Computed values

a-InGaZnO4 obtained at a quenching rate of 270 K ps⁻¹, O atom (bonded to 3 In and 1 Ga; 2.95 Å from the defect) at interstitial H (charge +1; as a hydroxyl; nearest metals Ga at 2.3 Å, In at 2.5 Å, Ga at 2.5 Å, Zn at 2.6 Å and Ga at 2.7 Å)
functional: r2SCAN meta-GGA
remark: such values missed their lab check; a learned potential made the glass
¹⁷O quadrupole coupling constant (C_Q): -2.40 MHz
asymmetry parameter η of the electric field gradient tensor: 0.67